{"compound": "Bi solute at the Σ9(221)[11̄0] STGB in bcc Mo", "system": "site of lowest segregation energy, one solute atom per 0.89 nm²", "method": "r²SCAN", "nearest Mo neighbour distance from the Bi solute [Å]": 2.87, "Bader charge of the Bi solute [e]": -0.15, "volume of the Voronoi polyhedron around the Bi solute [Å3]": 20.4}
{"compound": "W₂N", "space_group": "#141", "system": "free-standing 0.78 nm diameter [110] nanowire, 24-atom W₁₆N₈ repeat unit", "method": "r²SCAN", "remark": "partly reconstructed from the ideal cut; magnetic here, unlike the bulk, perhaps spuriously; functionals differ widely on its moments; its moments gain little, and may vanish with more k-points", "max. site magnetic moment [μB]": 0.19, "lowest signed atom-resolved magnetic moment (positive along the largest moment) [μB]": -0.03, "sum of local magnetic moments per 24-atom cell [μB]": 0.36}
{"compound": "GaN", "system": "calcium–hydrogen defect pair (Ca_{Ga}–Hᵢ), charge +1, spin 1/2, about C1 symmetry, nucleus: Ga with 4 N at 1.91 to 1.98 Å, 1.98 Å from the atom with the most spin", "method": "DD-PBE0 on HSE06 geometries", "⁶⁹Ga quadrupolar coupling constant CQ [MHz]": 23.4, "∫(ρ↑ − ρ↓) dV over the atom's Voronoi cell [electrons]": -0.004}
{"compound": "Pca2₁ ZrO₂ with 12.5% Sc on cation sites, compensated by vacancies on 3.12% of O sites", "system": "film orientation (111), biaxial strain 0%, alloy model: one Zr₂₈Sc₄O₆₂ SQS, domain state: single, tensor axes: 1 = long axis, 3 = P direction from the fluorite reference", "method": "r²SCAN", "remark": "not checked against measurements; the polar phase is strongly distorted", "piezoelectric modulus e31 [C/m2]": 0.01, "piezoelectric modulus e32 [C/m2]": -1.53, "piezoelectric modulus e15 [C/m2]": -0.01, "piezoelectric modulus e24 [C/m2]": 0.77}